Computed values

SnGeTe2 [Pm] was studied in vdW-DF3-opt2, where its DOS near EF (about ±0.4 eV) equals 0.150 states/eV per atom and its GeTe–SnTe mixing energy (P3m1 endmembers as reference) equals 7.589 meV per atom.